Calculated properties

Within r2SCAN+rVV10, monoclinic TeSeO4 (space group Cc) is found to have a mass density of 4.77 g/cm3, a formation energy with respect to competing phases of 61 meV atom⁻¹ and a cohesive energy of 3.66 eV per atom. As measured, it has a density of 4.927 g/cm³ (X-ray diffraction).
orthorhombic Ge2AsP3 (space group Pnma) was studied in r²SCAN, where its mass density equals 3.63 g/cm3 and its cohesive energy equals 3.47 eV per atom.
Within r²SCAN, rhombohedral NaLiSb2Te4 (space group R-3m) is found to have a mass density of 5.38 g/cm3, a formation energy with respect to competing phases of 15 meV atom⁻¹ and a cohesive energy of 2.62 eV per atom.
Within r2SCAN+rVV10, InZrCl4F (space group Pmmn) is found to have a mass density of 3.47 g/cm3, a formation energy with respect to competing phases of 28 meV atom⁻¹ and a cohesive energy of 4.29 eV per atom.
Within r²SCAN, orthorhombic Sc3BN (space group Imm2) is found to have a mass density of 3.36 g/cm3, a formation energy with respect to competing phases of 237 meV atom⁻¹, a cohesive energy of 5.53 eV per atom and a Fermi-level density of states of 0.39 per eV per atom.
LaRu6Pd2Ga8 (space group I4/mmm) was studied in r²SCAN, where its mass density equals 9.65 g/cm3, its formation energy with respect to competing phases equals 23 meV atom⁻¹, its cohesive energy equals 4.75 eV per atom and its Fermi-level density of states equals 0.71 per eV per atom.
Within r²SCAN, trigonal K3Nb3O6(BO3)2 (space group P31m) is found to have a mass density of 3.82 g/cm3, a formation energy with respect to competing phases of -12 meV atom⁻¹ and a cohesive energy of 6.16 eV per atom.
Within r²SCAN, tetragonal Ca2MgTl3 (space group P4/mmm) is found to have a mass density of 7.40 g/cm3, a formation energy with respect to competing phases of 24 meV atom⁻¹, a cohesive energy of 2.39 eV per atom and a Fermi-level density of states of 0.46 per eV per atom.
Within r²SCAN, Mg2Pb (space group Fm-3m) is found to have a mass density of 5.34 g/cm3, a formation energy with respect to competing phases of -50 meV atom⁻¹ and a cohesive energy of 2.25 eV per atom. As measured, it has a density of 5.1 g/cm³ (antifluorite).
Within r²SCAN, monoclinic BaAg2CuSe3 (space group P21/m) is found to have a mass density of 6.65 g/cm3, a formation energy with respect to competing phases of 92 meV atom⁻¹, a cohesive energy of 3.46 eV per atom and a Fermi-level density of states of 0.10 per eV per atom.
hexagonal Rb3AuCl2 (space group P63/mcm) was studied in r2SCAN+rVV10, where its mass density equals 3.97 g/cm3, its formation energy with respect to competing phases equals 60 meV atom⁻¹ and its cohesive energy equals 3.04 eV per atom.
Within r2SCAN+rVV10, cubic ZrTa2Mo (space group Fm-3m) is found to have a mass density of 12.67 g/cm3, a formation energy with respect to competing phases of 201 meV atom⁻¹, a cohesive energy of 7.08 eV per atom and a Fermi-level density of states of 1.32 per eV per atom.